Calculated properties

crystal & case & method & remark & mean energy of the second-lowest Ti d level in the conduction band (above the valence band edge) [eV] & bottom of the second-lowest Ti d level in the conduction band (above the valence band edge) [eV] & top of the second-lowest Ti d level in the conduction band (above the valence band edge) [eV] & filling of the second-lowest Ti d level in the conduction band [%] & share on Ti of the second-lowest Ti d level in the conduction band [%] \\
\hline
SnO2 (P42/mnm) with Ti on 4.17% of the Sn sites (1.1×10²¹ cm⁻³) & periodic array of neutral dopants, at the undoped r2SCAN lattice, no spin-orbit coupling & LAK on r²SCAN geometries & not checked against measurements & 3.63 & 3.51 & 3.74 & 0.0 & 80 \\
rhombohedral (R3m) InGaZnO$_4$ in which 6.25% of the In is replaced by Ti ([Ti] = 7.7×10²⁰ cm⁻³) & periodically doped crystal, Ga and Zn segregated by layer, neutral dopants, cell held at the pristine r2SCAN size and shape, no spin-orbit interaction & TASK on r²SCAN geometries & not checked against measurements; dopant states pin the Fermi level, so the carrier count is an estimate & 3.52 & 3.44 & 3.54 & 0.0 & 84 \\
SnO2 (P42/mnm) with Ti on 3.12% of the Sn sites (8.6×10²⁰ cm⁻³) & periodic array of neutral dopants, at the undoped r2SCAN lattice, no spin-orbit coupling & HSE06 on r²SCAN geometries & not checked against measurements & 4.79 & 4.58 & 4.89 & 0.0 & 78 \\
rhombohedral (R3m) InGaZnO$_4$ in which 6.25% of the Zn is replaced by Ti ([Ti] = 7.7×10²⁰ cm⁻³) & periodically doped crystal, Ga and Zn segregated by layer, neutral dopants, cell held at the pristine r2SCAN size and shape, no spin-orbit interaction & r2SCAN & not checked against measurements & 3.56 & 3.53 & 3.59 & 0.0 & 75 \\